Simulation summary

- orthorhombic CrIr₅ [Cmmm]: PBEsol (remark: without LO-TO splitting) highest Γ-point phonon frequency 252 1/cm
- tetragonal TiNbWAl [P4mm], 2.5 GPa: PBEsol (remark: without LO-TO splitting) highest Γ-point phonon frequency 318 1/cm
- cubic Sr₃AlO [Pm3̄m]: PET-OMAD-S (machine-learned potential) (remark: without LO-TO splitting) highest Γ-point phonon frequency 238 1/cm
- VPtNi [P-6m2]: HISS (remark: without LO-TO splitting) highest Γ-point phonon frequency 275 1/cm
- tetragonal Mg₂ScSn [P4/mmm], 2 GPa: BEEF-vdW (remark: without LO-TO splitting) highest Γ-point phonon frequency 278 1/cm
- Y2Ir2In [Immm], +1.5% biaxial strain in the (100) plane: PET-OMAD-S (machine-learned potential) (remark: without LO-TO splitting) highest Γ-point phonon frequency 190 1/cm
- orthorhombic Na₂GeBr₂Cl₂ [Cmmm], uniaxially strained by +3% along [010], zero transverse strain: r2SCAN (remark: without LO-TO splitting) highest Γ-point phonon frequency 207 1/cm
- orthorhombic Sn₂Si₂CGe₃ [Amm2], 8 GPa: LDA (remark: without LO-TO splitting) highest Γ-point phonon frequency 565 1/cm
- WGa3 [Pmm2]: PBEsol (remark: without LO-TO splitting) highest Γ-point phonon frequency 227 1/cm
- tetragonal SiGe₇ [P4̄m2], 4 GPa: GFN1-xTB (tight binding) (remark: without LO-TO splitting) highest Γ-point phonon frequency 346 1/cm
- monoclinic Be₃ZnSeTe₃ [Pm]: GFN1-xTB (tight binding) (remark: without LO-TO splitting) highest Γ-point phonon frequency 659 1/cm
- monoclinic LuHTeSe [Pm], lattice parameters set to YHTeSe values: HSE06+D3 (remark: without LO-TO splitting) highest Γ-point phonon frequency 2411 1/cm
- tetragonal Ga₅P₂As₃ [I4̄m2]: PBEsol (remark: without LO-TO splitting) highest Γ-point phonon frequency 355 1/cm
- tetragonal Zr₅Li [P4/mmm]: HSE06 (remark: without LO-TO splitting) highest Γ-point phonon frequency 354 1/cm
- triclinic KGe₂H₃O₅ [P1]: HSE06 (remark: without LO-TO splitting) highest Γ-point phonon frequency 3788 1/cm
- monoclinic Li₄IrO₄ [C2/m]: r2SCAN (remark: not the ground state; without LO-TO splitting) highest Γ-point phonon frequency 784 1/cm
- tetragonal Pt₂Pd₃ [I4/mmm], (110) plane strained biaxially by +1.5%, remaining dimensions unchanged: r2SCAN (remark: without LO-TO splitting) highest Γ-point phonon frequency 186 1/cm
- orthorhombic lanthanum yttrium oxide [Imma]: r2SCAN (remark: without LO-TO splitting) highest Γ-point phonon frequency 638 1/cm
- tetragonal BaMgPt₂Si [I4̄m2]: PBEsol (remark: without LO-TO splitting) highest Γ-point phonon frequency 302 1/cm
- tetragonal WPtGe [P4/nmm]: PET-OMat-S (machine-learned potential) (remark: without LO-TO splitting) highest Γ-point phonon frequency 191 1/cm
- hexagonal Ta₃AlC₂ [P6₃/mmc], 8 GPa: r2SCAN (remark: without LO-TO splitting) highest Γ-point phonon frequency 726 1/cm
- 3R-tantalum diselenide, 4 GPa: r²SCAN+D3(BJ) (remark: without LO-TO splitting) highest Γ-point phonon frequency 262 1/cm
- tetragonal BaMgIn₃ [I4̄m2], (001) plane strained biaxially by +1%, remaining dimensions unchanged: SevenNet-0 (machine-learned potential) (remark: without LO-TO splitting) highest Γ-point phonon frequency 163 1/cm
- trigonal Sn₅MgS₄Te₂ [P3m1], lattice parameters set to Cd₅MgS₄Te₂ values: PBEsol (remark: without LO-TO splitting) highest Γ-point phonon frequency 345 1/cm